Computed values

[r²SCAN+rVV10 shifted to the HSE06 gap] Mg5ZnCl12 (space group C2/m): lowest photon energy with direct absorption coefficient α_dir ≥ 1 μm⁻¹ = 6.57 eV, theoretical absorption onset energy minus bandgap = 0.06 eV, lowest photon energy with direct absorption coefficient α_dir ≥ 10 μm⁻¹ = 6.94 eV, linear absorption coefficient (direct transitions, 589 nm) = 0.00 per μm, ideal solar cell efficiency for a 0.5 μm thick absorber with direct absorption only = 0.0 %
[r²SCAN] Sc₄PdAg (space group F4̄3m): mean Bader atomic volume of scandium = 14.5 Å³, mean Bader atomic volume of palladium = 32.1 Å³, mean Bader atomic volume of silver = 30.5 Å³
[r²SCAN+rVV10] PdV2Se4S2 (space group C2/m): formation energy = -0.68 eV/atom
[r²SCAN] TiMnIrAl (space group I4̄m2): modulus of rigidity = 68.7 GPa, modulus of elasticity in tension = 181 GPa, Poisson ratio = 0.32, density = 9.28 g/cm^3, bulk modulus under hydrostatic loading = 164 GPa, universal anisotropy index A^U = 3.9
[r²SCAN+U shifted to the HSE06 gap] Li2SrUCl8 (space group Cmmm): lowest photon energy with direct absorption coefficient α_dir ≥ 1 μm⁻¹ = 4.39 eV, theoretical absorption onset energy minus bandgap = 1.10 eV, lowest photon energy with direct absorption coefficient α_dir ≥ 10 μm⁻¹ = 4.94 eV, linear absorption coefficient (direct transitions, 589 nm) = 0.00 per μm, ideal solar cell efficiency for a 0.5 μm thick absorber with direct absorption only = 0.2 %
[r²SCAN] La8NiAu2 (space group C2/m): intensity reflection coefficient at 450 nm = 62 %, intensity reflection coefficient at 550 nm = 66 %, intensity reflection coefficient at 633 nm = 66 %, intensity reflection coefficient at 650 nm = 66 %
[r²SCAN shifted to the HSE06 gap] KCaAlF₆ (space group Imma): lowest photon energy with direct absorption coefficient α_dir ≥ 1 μm⁻¹ = 9.53 eV, theoretical absorption onset energy minus bandgap = 0.36 eV, lowest photon energy with direct absorption coefficient α_dir ≥ 10 μm⁻¹ = 10.25 eV, linear absorption coefficient (direct transitions, 589 nm) = 0.00 per μm, ideal solar cell efficiency for a 0.5 μm thick absorber with direct absorption only = 0.0 %
[r²SCAN+rVV10] Ba₂NpS₆ (space group P4₂/nmc): mean Bader atomic volume of barium = 26.0 Å³, mean Bader atomic volume of neptunium = 18.1 Å³, mean Bader atomic volume of sulfur = 26.9 Å³
[r²SCAN] ordered Au₂Ga₀.₅Al₀.₅ (space group P2₁/c): absorption cross section per unit volume of a small sphere in water from 400 to 700 nm = 15 μm²/μm³, absorption cross section per unit volume of a small sphere in water from 700 to 1350 nm = 3.6 μm²/μm³
[r²SCAN] NbFe₄Pt (space group F4̄3m): intensity reflection coefficient at 450 nm = 58 %, intensity reflection coefficient at 550 nm = 59 %, intensity reflection coefficient at 633 nm = 60 %, intensity reflection coefficient at 650 nm = 60 %
[r²SCAN+rVV10 shifted to the HSE06 gap] SmInSnBr₆ (space group P312): ordinary-ray index of refraction at a wavelength of 589 nm = 2.24, refractive index along the c axis at 589 nm = 2.18
[r²SCAN+U] LaNiNpO₆ (space group P3̄1c): splitting between the top valence band and the next same-spin band = 0.09 eV